First-principles data

tantalum nitride (Ta<sub>2</sub>N) (P-3m1), free-standing (0001) nanofilm (thickness 2.45 nm), 15 atomic layers, both faces Ta-terminated and cut 1.26 Å above the next N layer; PBEsol + non-self-consistent spin-orbit coupling on rescaled r2SCAN geometries; g(E<sub>F</sub>), electronic density of states per atom at the Fermi level: 0.345 states/(eV atom)
gas-phase reaction SiBr<sub>4</sub> + CH<sub>3</sub>CH<sub>2</sub>OH → SiBr<sub>3</sub>OCH<sub>2</sub>CH<sub>3</sub> + HBr; PBE0-D3(BJ)//ωB97X-D3(BJ) (remark: the same calculation in ωB97M-V missed its lab check on activation energies; part of the path wasn't followed, so the barrier may be higher); 298 K activation enthalpy for the singlet channel measured from the separated-reactant asymptote: 46.7 kJ/mol
Si–Si bond cleavage by water in the Si cluster model SiH(SiH<sub>3</sub>)<sub>2</sub>-SiH<sub>3</sub> in the aqueous phase, 6 further explicit waters, in pure water, associative path; r2SCAN-D4/SMD//B3LYP-D4 (remark: this method missed its lab check; in ωB97M-V/SMD it lies below a neighboring minimum, so is no barrier from that side); Gibbs free energy of the first transition state (Si-O bond formation and 2 H transfers) relative to the separated reactants at 25 °C: 95.7 kJ/mol
F⁻ attack on a Sc(OH)<sub>2</sub>(H<sub>2</sub>O)-OSc(OH)<sub>2</sub>(H<sub>2</sub>O) cluster representing Sc<sub>2</sub>O<sub>3</sub> with Sc–O bond rupture in aqueous medium, 3 further explicit waters, etchant at 1 mol/L, a path on which the metal first binds the new group; r2SCAN-D4/SMD//B3LYP-D4 (remark: this method missed its lab check; the change with temperature is unreliable; the metal has fewer neighbors than in many solids, so may react far more easily than its film; the metal may hold too few waters; ωB97M-V's barriers on metals are below measured ones; forms with a further bridge, which can be much lower, were left out); log10 of the per-bond transition state theory rate in s⁻¹ at 80 °C in 1 M etchant: 9.1
magnesium cadmium telluride (Mg<sub>3</sub>CdTe<sub>4</sub>) (P-43m), Li interstitial defect, an ordered alloy; DD-RSH-CAM (remark: the carriers may be the host's own; a lower state may be missing; a further charge may be stable; this method missed its lab check); stable dopant charge state q (the only one): 1 e
formation of Ir(acac)* and acac* from Ir(acac)2* on Ir(100), acac: acetylacetonate; optB88-vdW//rev-vdW-DF2 (remark: this method puts whole depositions too far uphill); reaction energy for separately adsorbed reactants and products: -0.29 eV
surface-hydroxylated bixbyite-structured In<sub>2</sub>O<sub>3</sub>(111) bearing 3.4 bridge-bonded OH per nm², C atom (in C9H24HfN3; bonded to 3 H and N; C-N 1.45 Å) of the adsorbed product of the step O-H* + Hf(NEtMe)4 → O-Hf(NEtMe)3* + HNEtMe, coverage 0.56 per nm²; r2SCAN ΔSCF on r2SCAN+rVV10 geometries (remark: not checked against measurements; the product may have lower forms); core-level C 1s binding-energy shift relative to C bonded to 3 H and N in gaseous Hf(NEtMe)4, a mean over 4 such atoms: -1.28 eV; initial-state component of the C 1s core-level shift (CLS) with respect to C bonded to 3 H and N in the free Hf(NEtMe)4 molecule, averaged over the 4 such atoms: -0.58 eV; C 1s core-level shift, final-state (screening) term, referenced to the average over 4 C bound to 3 H and N in gaseous TEMAH: -0.70 eV
Y<sub>2</sub>O<sub>3</sub>(111) (bixbyite, hydroxylated, 3.1 bridging OH/nm²), band of the rock of CH3 bonded to Si (the highest in wavenumber of 3 such; 3 modes per cell) at the reacting site after the step O-H* + SiMe3(NMe2) → O-SiMe3* + HNMe2, 1.9 nm² cell; r2SCAN+rVV10 (remark: such values missed their lab check in r2SCAN+rVV10; the product may have lower forms); intensity-weighted harmonic frequency ΣI_iω_i/ΣI_i: 845 cm-1; harmonic wavenumber with deuterium substituted for hydrogen: 726 cm-1
H-terminated Si(110) (one H per surface Si atom), etch step (*Si)(*SiH)2SiCl + HF(g) → (*Si)(*SiH)SiClF + *SiH2 (HF breaking the Si-Si chain bond), 1.25 nm² cell; HSE06-D3(BJ)//r2SCAN+rVV10 (remark: not checked against measurements); reactant adsorption energy (negative if bound): -0.21 eV; energy change on forming the product from the separated reactants: 0.35 eV
wurtzite ZnO with Li on 8.33% of the cation sites and compensating vacancies on 4.17% of the O sites, stress-free, one quasi-random Zn44Li4O46 cell, uniform polarization reversal through the layered hexagonal structure; r2SCAN+rVV10; mean anion displacement relative to the cations: 1.236 Å; effective charge per anion over the polarization reversal path: -2.01 e
reaction Ni(EtCp)2(g) + 5 H2(g) → Ni(s) + 7 C2H4(g); optB88-vdW//rev-vdW-DF2 (remark: this method missed its lab check, putting depositions too far uphill); ΔE<sub>rxn</sub> (electronic): 1.15 eV; reaction free energy at 200 °C with each gas at 1 bar: 0.08 eV; reaction free energy at 300 °C with each gas at 1 bar: -0.25 eV; reaction free energy at 400 °C with each gas at 1 bar: -0.55 eV
AlH(CH<sub>3</sub>)<sub>2</sub> on Al-terminated θ-CuAl<sub>2</sub>(001) with 9.6 preadsorbed Cl atoms per nm², 1.46 nm² cell; optB88-vdW//rev-vdW-DF2 (remark: the same calculation in rev-vdW-DF2 missed its lab check on clean surfaces; the surface itself rearranges; the layer rearranges into a higher form than its reference, and a lower one may exist; the layer has a lower arrangement that the search missed; may include a further rebuilding of the surface; it binds differently on the clean surface); adsorption energy penalty vs. the clean surface (positive = weaker binding): 0.07 eV
gas-phase dissociative ionization e⁻ + BH(tBu)2 → BH(tBu) + tBu⁺ + 2 e⁻; ωB97M-V//ωB97X-D3(BJ) (remark: not checked against measurements); thermochemical reaction threshold ΔE(0 K): 10.65 eV
aluminum nitride (AlN) (P6<sub>3</sub>mc), cleavage fracture on a (10-10) plane decorated with Sb_N substitutional defects, wurtzite structure, 1.62 Sb per nm² or 1 per 4 primitive cells of the plane, neutral cell, cut between atomic planes 1.79 Å apart, with Al and N outermost on both sides; r2SCAN; traction at a rigid opening displacement of 0.25 Å: 33.8 GPa; traction at a rigid opening displacement of 0.45 Å: 39.2 GPa; traction at a rigid opening displacement of 0.65 Å: 36.9 GPa; traction at a rigid opening displacement of 0.9 Å: 29.9 GPa; traction at a rigid opening displacement of 1.4 Å: 15.8 GPa; traction at a rigid opening displacement of 2.2 Å: 4.74 GPa
the product complex of the gas-phase ligand exchange Co(Me-amd)2 + AlCl3 → Co(Me-amd)Cl + Al(Me-amd)Cl2, quartet; Me-amd: N,N'-dimethylacetamidinate; ωB97X-D3(BJ); net spin population on the first reactant fragment: 2.82
amorphous InGaZnO_x (In/Ga/Zn molar ratio 3/2/1), O atom (bonded to 3 In; 3.18 Å from the defect) at an O vacancy (charge 0; the missing O was bonded to 2 In, 1 Ga and 1 Zn; nearest metals In at 1.7 Å, Ga at 1.8 Å, Zn at 2.2 Å, In at 2.4 Å and In at 3.4 Å); HSE06 on r2SCAN geometries (remark: such values missed their lab check; a learned potential made the glass); electric quadrupole coupling constant C_Q of the O-17 nucleus: 6.14 MHz